| Formula | Symmetry | Functional | Result |
|---|---|---|---|
| monoclinic CdMg2ZnTe4 | Pm | rev-vdW-DF2 | electron effective mass 0.13 m_e |
| monoclinic In2Ga3AlAs6 | Cm | PBE+D3(BJ) | ΔHf -0.26 eV per atom |